Computed values

compound & symmetry & case & functional & result \\
\hline
BiCrS2Br2 & Pmm2 & sheet, 2 layers & rev-vdW-DF2 & mean nearest-neighbour distance 2.592 Å; thickness between the outermost atoms 14.65 Å; average spacing between adjacent layers 8.354 Å \\
tetragonal La2Rh2Cd intermetallic & P4/mbm, tetragonal & (100) slab, 3.8 Å film & DFT-PBEsol & mean nearest-neighbour distance 2.616 Å; film thickness (nucleus to nucleus) 2.618 Å; shortest interatomic distance d_min 2.609 Å \\
SrHfO3 & Pnma & (001) surface, 11.5 Å film & DFT-PBEsol & mean nearest-neighbour distance 2.097 Å; film thickness (nucleus to nucleus) 10.39 Å; shortest interatomic distance d_min 1.917 Å \\
tetragonal Ta2Ga3 intermetallic & P4/m, tetragonal & (100) slab, 9.6 Å film & DFT-PBE & mean nearest-neighbour distance 2.724 Å; film thickness (nucleus to nucleus) 8.743 Å; shortest interatomic distance d_min 2.669 Å \\